| compound | symmetry | system | method | result |
|---|---|---|---|---|
| Na2CoS2 | Ibam | - | r²SCAN | calculated bandgap 1.35 eV |
| CoSiW | Pnma | nonmagnetic calculation | r²SCAN | compression modulus 283 GPa |
| O6Si2SrZn | C2/c | - | GGA-PBE | formation energy from the elements -2.59 eV atom⁻¹ |
| PbFCl-type barium fluoroiodide | - | - | HSE | calculated smallest direct gap 4.92 eV |